WB6 (#58) was studied in PBE, where its heat of formation equals 0.29 eV/atom.

Within r2SCAN+U, Cs2Co2O5 (P1) is found to have a heat of formation of -1.20 eV/atom.

Within r2SCAN+U+rVV10, Cs3HgMn2Br9 (#160) is found to have a magnetization M of 0.00 Bohr magnetons per atom.

Within r2SCAN, FeCo2Be (Fm-3m) is found to have a bulk modulus of 197 GPa.

Within r2SCAN+U+rVV10, Rb2MnF6 (P63mc) is found to have a theoretical band gap of 4.13 eV.

Na4Ni5O10 (#12) was studied in r2SCAN+U, where its volume equals 10.2 Å³ per atom.

Within r2SCAN, SrLaMnN4 (P21/m) is found to have a magnetization M of 0.00 Bohr magnetons per atom.

TlTeO3F3 (#146) was studied in HSE06, where its theoretical direct band gap equals 2.43 eV.

Within PBE, CuBe2AlS4 (#82) is found to have a magnetization M of 0.00 Bohr magnetons per atom.

Li2WO4·H2O (#33) was studied in r2SCAN+rVV10, where its heat of formation equals -1.99 eV/atom.

PrTiO2N (Pna21) was studied in PBE (remark: 4f moments left out), where its magnetization M equals 0.00 Bohr magnetons per atom.

Within G0W0 with spin-orbit coupling, Hg2GeSe4 (#82) is found to have a theoretical band gap of 1.24 eV. Measurements on Hg2GeSe4 (I-4) find a band gap of 1.17 eV (low-temperature tetragonal).

TlTm2SCl5 (P-1) was studied in PBE, where its volume equals 30.1 Å³ per atom.

Within a study of an altermagnet's splitting in HSE06 (with r2SCAN+U+rVV10's k-mesh correction), CuNiBr4 (Pc) is found to have an average altermagnetic splitting ⟨ΔE⟩ from HSE06 of 0.046 eV.

Within PBE, KB3O4F2 (#4) is found to have a heat of formation of -2.61 eV/atom.

ordered LaTe0.5S1.5 (#28) was studied in r2SCAN+rVV10, where its magnetization M equals 0.00 Bohr magnetons per atom.

Within r2SCAN, manganese(II,III) oxide (#55) is found to have a heat of formation of -2.00 eV/atom. In experiments on Mn3O4 (hausmannite, I41/amd), the formation enthalpy is -1384.5 kJ/mol (298.15 K).

NaSbSe2 (#2) (start: r²SCAN) was studied in GW (G₀W₀@r2SCAN), where its theoretical band gap equals 1.56 eV. Experiment gives NaSbSe2 (Fm-3m) a band gap of 1.3 eV (298 K, approximate).

Within HSE06, Cs4AuCl3 (#221) is found to have a theoretical band gap of 3.54 eV.

Within r2SCAN, Ca3La3Sb4 (#38) is found to have a density of 5.25 g/cm³, a cohesive energy of 4.05 eV/atom and a density of states at the Fermi level of 0.499 per eV per atom.

Within HSE06, Rb2BaS2 (#164) is found to have a theoretical direct band gap of 3.48 eV.

Within r2SCAN, Ti5CuP2 (#63) is found to have a theoretical band gap of 0.00 eV.

Within r2SCAN, NaMn4AsS3 (#25) is found to have a magnetization M of 0.00 Bohr magnetons per atom.

TlAgHgTe2 (#62) was studied in r2SCAN+rVV10, where its density equals 8.60 g/cm³, its decomposition energy (negative if stable) equals 10 meV per atom and its cohesive energy equals 2.46 eV/atom.

Within r2SCAN+rVV10, rubidium tetrachlorocuprate (#64) is found to have a theoretical direct band gap of 1.14 eV.

BaI2·2H2O (#15) was studied in r2SCAN+rVV10, where its heat of formation equals -1.45 eV/atom. In experiments on it, the formation enthalpy is -1218 kJ/mol for BaI2(H2O)2 (monoclinic, 298 K).

TlInO2Cl2 (#25) was studied in r2SCAN, where its magnetization M equals 0.00 Bohr magnetons per atom.

RbAuF2 (#166) was studied in r2SCAN, where its theoretical direct band gap equals 3.96 eV.

Within r2SCAN, MnFe7C (#107) is found to have a maximum magnetic moment on an individual atom of 3.05 Bohr magnetons, a magnetisation μ_0M of 2.38 T, a magnitude of the spin polarization at the Fermi level of 43 % and an energy change from FM to the most stable non-FM ordering of 85.9 meV per magnetic atom.

Within r2SCAN, Co3Pt (#139) is found to have a volume of 12.2 Å³ per atom.

Within r2SCAN, Sc6Tl2B (P-3m1) is found to have a density of 5.87 g/cm³, a decomposition energy (negative if stable) of 38 meV per atom, a cohesive energy of 4.20 eV/atom and a density of states at the Fermi level of 0.50 per eV per atom.

B2 RhAl (Pm-3m) was studied in r2SCAN, harmonic, where its lowest zone-centre optical mode frequency calculated with r2SCAN (negative if imaginary) equals 290 cm^-1, its highest optical phonon frequency at the Gamma point calculated with r2SCAN without LO/TO splitting equals 290 cm^-1, its softest cell-doubling zone-boundary phonon in r2SCAN (imaginary frequencies given as negative) equals 140 cm^-1, its largest imaginary phonon frequency (r2SCAN, given as negative, 0 if none) equals 0 cm^-1, its highest phonon frequency calculated with r2SCAN equals 411 cm^-1 and its mode-averaged phonon frequency ω_avg from the r2SCAN meta-GGA equals 239 cm^-1.